Calculated properties

Calculations on Ca₂PtRhSn₄ [Amm2] with r2SCAN meta-GGA yield an unscreened Drude plasma energy of 4.34 eV, a minimum unscreened ħω_p over polarizations of 3.92 eV, a lowest plasmon frequency of 13.49 eV, a solar absorptance α_s (opaque) of 45 %, a fraction of daylight transmitted by a 10-nm-thick film of 27 % and a width of the hyperbolic region of 0.00 eV. Calculations on AsCTa₃ [Cmcm] with r2SCAN meta-GGA yield an unscreened Drude plasma energy of 4.70 eV, a minimum unscreened ħω_p over polarizations of 3.80 eV, a lowest plasmon frequency of 22.00 eV, a localized surface plasmon resonance quality factor −ε_1/ε_2 at 633 nm of 0.08, a solar absorptance α_s (opaque) of 40 % and a fraction of daylight transmitted by a 10-nm-thick film of 27 %. With r2SCAN meta-GGA, we obtain for MgTc₂Zr₃ [P4/mmm] an unscreened Drude plasma energy of 3.91 eV, a minimum unscreened ħω_p over polarizations of 3.76 eV, a lowest plasmon frequency of 12.26 eV, a solar absorptance α_s (opaque) of 45 %, a fraction of daylight transmitted by a 10-nm-thick film of 19 % and a width of the hyperbolic region of 0.00 eV. Calculations on InNbZr₂ [P4/mmm] with r2SCAN meta-GGA yield an unscreened Drude plasma energy of 4.34 eV, a minimum unscreened ħω_p over polarizations of 2.86 eV, a lowest plasmon frequency of 16.19 eV, a solar absorptance α_s (opaque) of 44 %, a fraction of daylight transmitted by a 10-nm-thick film of 22 % and a width of the hyperbolic region of 0.00 eV. Calculations on CaSc2Pd4Ge4 [Immm] with r2SCAN meta-GGA yield an unscreened Drude plasma energy of 2.91 eV, a minimum unscreened ħω_p over polarizations of 2.28 eV, a lowest plasmon frequency of 15.40 eV, a solar absorptance α_s (opaque) of 50 %, a fraction of daylight transmitted by a 10-nm-thick film of 23 % and a width of the hyperbolic region of 0.00 eV. With r2SCAN meta-GGA, we obtain for Au₄Ca₃Mg₇ [C2/m] an unscreened Drude plasma energy of 4.31 eV, a minimum unscreened ħω_p over polarizations of 3.48 eV, a lowest plasmon frequency of 9.67 eV, a localized surface plasmon resonance quality factor −ε_1/ε_2 at 633 nm of 1.5, a solar absorptance α_s (opaque) of 22 % and a fraction of daylight transmitted by a 10-nm-thick film of 36 %. With r2SCAN meta-GGA, we obtain for CrMo₂Ti [F4̄3m] an unscreened Drude plasma energy of 5.36 eV, a lowest plasmon frequency of 10.73 eV, a solar absorptance α_s (opaque) of 36 %, a fraction of daylight transmitted by a 10-nm-thick film of 14 % and a ⟨ε_2^inter⟩ (800–2500 nm) of 48. Calculations on Sc5NiCu4 [P4/mmm] with r2SCAN meta-GGA yield an unscreened Drude plasma energy of 5.08 eV, a minimum unscreened ħω_p over polarizations of 4.34 eV, a lowest plasmon frequency of 13.11 eV, a localized surface plasmon resonance quality factor −ε_1/ε_2 at 633 nm of 0.36, a solar absorptance α_s (opaque) of 39 % and a fraction of daylight transmitted by a 10-nm-thick film of 52 %. Calculations on Ba₄GePt₃ [Pmm2] with r2SCAN meta-GGA yield an unscreened Drude plasma energy of 2.24 eV, a minimum unscreened ħω_p over polarizations of 1.13 eV, a lowest plasmon frequency of 8.74 eV, a solar absorptance α_s (opaque) of 57 %, a fraction of daylight transmitted by a 10-nm-thick film of 36 % and a width of the hyperbolic region of 0.00 eV. With r2SCAN meta-GGA, we obtain for AlMg₁₄Zn [P4/mmm] an unscreened Drude plasma energy of 7.18 eV, a minimum unscreened ħω_p over polarizations of 7.08 eV, a lowest plasmon frequency of 11.28 eV, a localized surface plasmon resonance quality factor −ε_1/ε_2 at 633 nm of 3.1, a solar absorptance α_s (opaque) of 10 % and a fraction of daylight transmitted by a 10-nm-thick film of 22 %. Calculations on CmIr₂ [Fd3̄m] with r2SCAN meta-GGA yield an unscreened Drude plasma energy of 2.83 eV, a lowest plasmon frequency of 14.93 eV, a localized surface plasmon resonance quality factor −ε_1/ε_2 at 633 nm of 0.26, a solar absorptance α_s (opaque) of 34 %, a fraction of daylight transmitted by a 10-nm-thick film of 14 % and a ⟨ε_2^inter⟩ (800–2500 nm) of 62. With r2SCAN meta-GGA, we obtain for Al₉CaIr₂ [P6/mmm] an unscreened Drude plasma energy of 3.55 eV, a minimum unscreened ħω_p over polarizations of 3.31 eV, a lowest plasmon frequency of 16.21 eV, a solar absorptance α_s (opaque) of 46 %, a fraction of daylight transmitted by a 10-nm-thick film of 12 % and a width of the hyperbolic region of 0.00 eV. Calculations on Ca₂CuGaIr [Imm2] with r2SCAN meta-GGA yield an unscreened Drude plasma energy of 4.34 eV, a minimum unscreened ħω_p over polarizations of 2.77 eV, a lowest plasmon frequency of 11.85 eV, a solar absorptance α_s (opaque) of 43 %, a fraction of daylight transmitted by a 10-nm-thick film of 36 % and a width of the hyperbolic region of 0.00 eV. With r2SCAN meta-GGA, we obtain for Sc2Cu3Al [P63/mmc] an unscreened Drude plasma energy of 4.02 eV, a minimum unscreened ħω_p over polarizations of 3.80 eV, a lowest plasmon frequency of 13.87 eV, a localized surface plasmon resonance quality factor −ε_1/ε_2 at 633 nm of 0.31, a solar absorptance α_s (opaque) of 37 % and a fraction of daylight transmitted by a 10-nm-thick film of 28 %. With r2SCAN meta-GGA, we obtain for Cu₂Pt₃Sr [P6/mmm] an unscreened Drude plasma energy of 3.95 eV, a minimum unscreened ħω_p over polarizations of 3.90 eV, a localized surface plasmon resonance quality factor −ε_1/ε_2 at 633 nm of 0.25, a solar absorptance α_s (opaque) of 40 %, a fraction of daylight transmitted by a 10-nm-thick film of 20 % and a width of the hyperbolic region of 0.00 eV. With r2SCAN meta-GGA, we obtain for NiRh2 [P4/nmm] an unscreened Drude plasma energy of 6.97 eV, a minimum unscreened ħω_p over polarizations of 5.84 eV, a lowest plasmon frequency of 8.95 eV, a localized surface plasmon resonance quality factor −ε_1/ε_2 at 633 nm of 1.1, a solar absorptance α_s (opaque) of 19 % and a fraction of daylight transmitted by a 10-nm-thick film of 12 %. Calculations on Ba5CaMg4 [P4/mmm] with r2SCAN meta-GGA yield an unscreened Drude plasma energy of 2.92 eV, a minimum unscreened ħω_p over polarizations of 2.17 eV, a lowest plasmon frequency of 7.70 eV, a localized surface plasmon resonance quality factor −ε_1/ε_2 at 633 nm of 0.19, a solar absorptance α_s (opaque) of 41 % and a fraction of daylight transmitted by a 10-nm-thick film of 40 %. Calculations on Ca₄Mg₂Zn₃ [C2/m] with r2SCAN meta-GGA yield an unscreened Drude plasma energy of 4.15 eV, a minimum unscreened ħω_p over polarizations of 3.54 eV, a lowest plasmon frequency of 10.40 eV, a localized surface plasmon resonance quality factor −ε_1/ε_2 at 633 nm of 1.5, a solar absorptance α_s (opaque) of 26 % and a fraction of daylight transmitted by a 10-nm-thick film of 49 %. Calculations on Ba2In3Sn [Pmm2] with r2SCAN meta-GGA yield an unscreened Drude plasma energy of 2.49 eV, a minimum unscreened ħω_p over polarizations of 2.37 eV, a lowest plasmon frequency of 10.07 eV, a localized surface plasmon resonance quality factor −ε_1/ε_2 at 633 nm of 0.17, a solar absorptance α_s (opaque) of 55 % and a fraction of daylight transmitted by a 10-nm-thick film of 36 %. Calculations on Ni5ZnAl6 [Cmmm] with r2SCAN meta-GGA yield an unscreened Drude plasma energy of 6.10 eV, a minimum unscreened ħω_p over polarizations of 5.75 eV, a lowest plasmon frequency of 17.52 eV, a solar absorptance α_s (opaque) of 39 %, a fraction of daylight transmitted by a 10-nm-thick film of 23 % and a width of the hyperbolic region of 0.00 eV. With r2SCAN meta-GGA, we obtain for AgBi₂Sc [P4/mmm] an unscreened Drude plasma energy of 6.61 eV, a minimum unscreened ħω_p over polarizations of 5.49 eV, a lowest plasmon frequency of 12.61 eV, a localized surface plasmon resonance quality factor −ε_1/ε_2 at 633 nm of 0.46, a solar absorptance α_s (opaque) of 32 % and a fraction of daylight transmitted by a 10-nm-thick film of 27 %. With r2SCAN meta-GGA, we obtain for As₃CuHfLa [P2₁/m] an unscreened Drude plasma energy of 2.45 eV, a minimum unscreened ħω_p over polarizations of 1.77 eV, a lowest plasmon frequency of 16.13 eV, a solar absorptance α_s (opaque) of 57 %, a fraction of daylight transmitted by a 10-nm-thick film of 37 % and a width of the hyperbolic region of 0.00 eV. Calculations on Al₁₂Pd₇Y₂ [P6̄] with r2SCAN meta-GGA yield an unscreened Drude plasma energy of 3.50 eV, a minimum unscreened ħω_p over polarizations of 2.11 eV, a lowest plasmon frequency of 15.99 eV, a localized surface plasmon resonance quality factor −ε_1/ε_2 at 633 nm of 0.11, a solar absorptance α_s (opaque) of 41 % and a fraction of daylight transmitted by a 10-nm-thick film of 26 %. Calculations on Cu₄Si₃Y [P4/mmm] with r2SCAN meta-GGA yield an unscreened Drude plasma energy of 6.03 eV, a minimum unscreened ħω_p over polarizations of 5.25 eV, a lowest plasmon frequency of 16.31 eV, a localized surface plasmon resonance quality factor −ε_1/ε_2 at 633 nm of 0.24, a solar absorptance α_s (opaque) of 41 % and a fraction of daylight transmitted by a 10-nm-thick film of 42 %.